Calculated properties

Within r²SCAN, H|Ge5|F at +1% strain with 6×10¹² holes per cm² is found to have a Stark shift of the gap of -112 meV. Within PBE, CsPt₂ (P6/mmm, hexagonal) is found to have a formation energy of 0.12 eV per atom. Within our DFT code (PBEsol), InSe monolayer with 3 O and 1 Se atoms added (configuration 352945) is found to have an energy from the start of -0.46 eV. Within B3LYP-D3(BJ) saddle energies with OrbMol vibrations in Eyring rates, HF with added CF₃CO₂H (10000 Pa, 240 °C) (remark: the pressure is the additive's, beside 1,000 Pa of HF) is found to have a helper's share of the nitride's rate of 0.98, a log10 of the nitride's etch rate in nm/min of -1.20 and a log10 of the selectivity for nitride of 4.70. Within r2SCAN+rVV10, Mg₂PdAg(1 1 0) (P4/mmm, tetragonal) is found to have a work function of 4.14 eV. Within r²SCAN, Heusler Co₂VSi is found to have a magnetic moment of 0.75 μB per atom. Within r²SCAN, Ac6O8(O2) (P-1) is found to have a density of 8.47 g/cm³ and a cohesive energy of 6.48 eV/atom. The (11-21) surface of DyNiIn (P-62m) (no spin) was studied in r²SCAN, where its surface energy equals 1.21 J/m². Within r2SCAN+rVV10, PbMg₂SnO₆ (R3̄, rhombohedral) is found to have a formation energy of -2.10 eV per atom. Within VASP (PBE, rigid bands), CH3|Si3|CH3 at −2% strain with 5×10¹² holes per cm² is found to have a Stark shift of the gap of -16 meV, a gate voltage of 0.576 V and a capacitance-equivalent thickness of 1.80 nm. The (001) surface of CsPt5GaBi2 (P4/mmm) was studied in r2SCAN+rVV10, where its surface energy equals 0.33 J/m². KTa(BO₃)₂ (R3̄, rhombohedral) was studied in r²SCAN, where its elongation of the equilibrium shape equals 1. Within VASP (PBEsol), Mg-doped GaP (10^17 cm⁻³) grown at 900 °C with an anion share of 0 is found to have a log10 of the holes per cm³ of 16.98 and a supersaturation of -0.518 eV. V12B16H (Cmm2) was studied in r²SCAN, where its density equals 5.47 g/cm³, its cohesive energy equals 6.25 eV/atom and its states at Fermi level equals 0.411 per eV per atom. SrY₄Pt₄Au(0 1 0) (Cmcm, orthorhombic) was studied in r2SCAN+rVV10, where its surface energy equals 0.53 J/m². dinickel phosphide(2 1 0) (Pnma, orthorhombic) was studied in PET-MAD, where its transition-state energy for splitting H2O by a learned potential, which relaxed the structures equals 0.83 eV, its adsorption energy of whole H2O by a learned potential, which relaxed the structures equals -0.40 eV and its energy of H2O's fragments side by side by a learned potential, which relaxed the structures equals 0.30 eV. Within r²SCAN, SrLu₁₁Ir₁₂(1 1 0) (Cmmm, orthorhombic) is found to have a work function of 3.00 eV. Within r²SCAN, Rh2SiTe2 (P-3m1) is found to have a calculated band gap of 0.00 eV. Ca₂BiI (R3̄m, rhombohedral) was studied in an optimally tuned hybrid (PBE-based, with a spin-orbit correction), where its calculated excess of the least direct gap over the band gap, by the optimally tuned hybrid equals 0.09 eV. mercuric fluoride (P3̄m1, trigonal) was studied in HSE06, where its calculated least direct gap equals 2.89 eV. beta-lithium sulfate was studied in r²SCAN, where its magnetic moment equals 0.00 μB per atom. Within PBEsol, AuGa (Pnma) is found to have a magnetic moment of 0.00 μB per atom. YBiCl6 (Fdd2) was studied in r2SCAN+rVV10, where its volume equals 31.3 Å³ per atom. Within r²SCAN, NaB₂AsO₆ (Pna2₁, orthorhombic) is found to have a density of 2.65 g/cm³, an energy above competing phases of 43 meV/atom and a cohesive energy of 5.41 eV/atom.